Calculated properties

Within transition-state theory on ωB97M-V//r2SCAN+rVV10, the reaction [C2H3O2]* + MoO2(acac)2 → acac* + [C2H3O2]MoO2(acac)* (MoO2(acac)2 = bis(acetylacetonato)dioxomolybdenum) at a full inhibitor layer of acetic acid (bound by AcOH + OH* → C2H3O2* + H2O; 5.4 per nm²) on OH-terminated amorphous Al2O3 (7.2 OH nm⁻²) (10 Pa gas pressure, 1.11 nm² cell) (remark: not checked against measurements; a higher saddle may lie on the way; crowded by its periodic images; from a constrained structure, not a true saddle; one patch of a glass that a learned potential made; the product can fall back, so it assumes a further step that takes 1 s; the reference layer relaxed to a lower form; the slab has a lower form; with estimated vibrations) is found to have a log10 of the net rate per site in s⁻¹ at 150 °C, ignoring competing reactions of -25.6, a log10 of the net rate per site in s⁻¹ at 250 °C, ignoring competing reactions of -21.6 and a log10 of the net rate per site in s⁻¹ at 350 °C, ignoring competing reactions of -19.6.